Calculated properties

At the r²SCAN level, an O atom (bonded to 4 In; to 2 In and 1 Ga without the defect; 2.11 Å from the defect) at an O vacancy with one H 3.9 Å away (charge -1; as H on metal; the missing O was bonded to 2 In and 1 Ga; the metals nearest to the vacant site are In at 1.6 Å, In at 2.0 Å, In at 2.9 Å, In at 3.5 Å and Ga at 3.5 Å) in amorphous InGaZnO4 with a low mass density of 5.24 g cm⁻³ (remark: not checked against measurements; a learned potential made the glass; metals trap two of the electrons, and in HSE06 such forms are almost never as stable as charge +1; without the cell's charged background, about 0.2 eV higher per unit of positive charge; with the core hole its sign may differ) shows an initial-state O 1s binding energy relative to the average for oxygen in the defect-free film of -0.08 eV and a change in the atom's initial-state O 1s binding energy on introducing the defect of -0.15 eV. According to r²SCAN, an O atom (bonded to 2 In and 2 Ga; 3.18 Å from the defect) at an O vacancy (charge +2; the missing O was bonded to 4 In; nearest metals In at 1.8 Å, In at 2.3 Å, In at 2.5 Å, In at 2.8 Å and Ga at 3.5 Å) in indium gallium oxide (amorphous, 2 In per 1 Ga) (remark: not checked against measurements; a learned potential made the glass; includes a lasting rearrangement of the glass; without the cell's charged background, about 0.2 eV higher per unit of positive charge; with the core hole its sign may differ) has an initial-state O 1s binding energy relative to the average for oxygen in the defect-free film of 0.52 eV and a change in the atom's initial-state O 1s binding energy on introducing the defect of 0.46 eV. At the r²SCAN level, an O atom (bonded to 1 In and 2 Ga; 3.83 Å from the defect) at interstitial H (charge -1; as H on metal; nearest metals Ga at 1.6 Å, In at 2.0 Å, Zn at 3.0 Å, Ga at 3.1 Å and In at 3.5 Å) in non-crystalline In–Ga–Zn oxide with [In]:[Ga]:[Zn] = 2:3:1 (remark: not checked against measurements; a learned potential made the glass; usually not the lowest form at this charge; includes a lasting rearrangement of the glass; without the cell's charged background, about 0.2 eV higher per unit of positive charge; with the core hole its sign may differ) shows an initial-state O 1s binding energy relative to the average for oxygen in the defect-free film of 0.32 eV and a change in the atom's initial-state O 1s binding energy on introducing the defect of 0.05 eV. At the r²SCAN level, an O atom (bonded to 1 Ga and 2 Zn; 3.19 Å from the defect) at an O vacancy (charge +2; the missing O was bonded to 2 In and 2 Zn; nearest metals In at 2.4 Å, In at 2.4 Å, Zn at 2.6 Å, Zn at 3.4 Å and Zn at 3.5 Å) in non-crystalline In–Ga–Zn oxide with [In]:[Ga]:[Zn] = 2:1:3 (remark: not checked against measurements; a learned potential made the glass; without the cell's charged background, about 0.2 eV higher per unit of positive charge; with the core hole its sign may differ) shows an initial-state O 1s binding energy relative to the average for oxygen in the defect-free film of 0.64 eV and a change in the atom's initial-state O 1s binding energy on introducing the defect of 0.25 eV. At the r²SCAN level, an O atom (bonded to 1 In, 1 Ga and 1 Zn; 3.33 Å from the defect) at interstitial H (charge -1; as H on metal; nearest metals In at 1.9 Å, Ga at 1.9 Å, Zn at 2.6 Å, Ga at 2.8 Å and Zn at 3.1 Å) in amorphous In-Ga-Zn oxide (In:Ga:Zn = 1:4:1) (remark: not checked against measurements; a learned potential made the glass; usually not the lowest form at this charge; includes a lasting rearrangement of the glass; without the cell's charged background, about 0.2 eV higher per unit of positive charge; with the core hole its sign may differ) shows an initial-state O 1s binding energy relative to the average for oxygen in the defect-free film of -0.29 eV and a change in the atom's initial-state O 1s binding energy on introducing the defect of 0.05 eV.